First-principles data

Within r2SCAN meta-GGA, neutral Vac_O (site 4 of 4) in Na2SVO4F3 (space group P-1) (supercell of 44 atoms) is found to have a mean outward NN displacement Δr around the defect of -0.177 Å and a maximum displacement of a host atom from its unrelaxed position of 0.204 Å.
Neutral V_Sc in Sc6ZrS8 (space group Fm-3m) (supercell of 30 atoms) was studied in r2SCAN meta-GGA, where its mean outward NN displacement Δr around the defect equals 0.015 Å and its maximum displacement of a host atom from its unrelaxed position equals 0.046 Å.
Within HSE06 hybrid DFT, neutral V_Se (site 1 of 4) in ordered Cd0.5Zn0.5S0.5Se0.5 (space group Pm) (supercell of 32 atoms) is found to have a mean outward NN displacement Δr around the defect of -0.232 Å and a maximum displacement of a host atom from its unrelaxed position of 0.555 Å.
Within r2SCAN meta-GGA, neutral V_Na in NaCl-type sodium hydride (supercell of 54 atoms) is found to have a mean outward NN displacement Δr around the defect of 0.172 Å and a maximum displacement of a host atom from its unrelaxed position of 0.172 Å.
Within r2SCAN meta-GGA, neutral V_H in K2HF (space group R-3m) (supercell of 52 atoms) is found to have a mean outward NN displacement Δr around the defect of 0.075 Å and a maximum displacement of a host atom from its unrelaxed position of 0.076 Å.
Neutral Pd_Fe in Fe2Pd3Ni3 (space group Pmmm) (supercell of 32 atoms) was studied in DFT (PBEsol), where its mean outward NN displacement Δr around the defect equals 0.048 Å and its maximum displacement of a host atom from its unrelaxed position equals 0.076 Å.
Within r2SCAN meta-GGA, neutral Sn_Si (next to 2 Ge, 1 Si and 1 Sn) in Sn5Ge3Si6 (space group P1) (supercell of 28 atoms) is found to have a mean outward NN displacement Δr around the defect of 0.167 Å and a maximum displacement of a host atom from its unrelaxed position of 0.182 Å.
Within DFT (PBEsol), neutral V_Co (site 5 of 5) in NbCo3 (space group P3m1) (supercell of 36 atoms) (remark: not the ground state) is found to have a mean outward NN displacement Δr around the defect of 0.005 Å and a maximum displacement of a host atom from its unrelaxed position of 0.102 Å.